First-principles data

Crystal & Case & Method & Remark & ¹⁷O C_Q [MHz] \\
\hline
a-InGaZnO4 (low density, 5.53 g/cc) & O atom (bonded to 2 In and 2 Zn at 1.91 to 2.49 Å), pristine structure from quench run 7 & LAK on r2SCAN geometries & such values missed their lab check; a learned potential made the glass & 2.82 \\